Q: What does revPBE+D3(BJ) give for a freestanding sheet of GaInSe<sub>2</sub> in P-3m1, #164 (1 layer) (remark: doubtful)?
A: The EA is 4.05 eV.